According to HSEsol, PtPdLa$_{2}$ in Amm2, No. 38 has a density of states within about 0.2 eV of the Fermi level of 0.631 states/eV per atom and a mean Fermi velocity of 5.665 10⁵ m/s.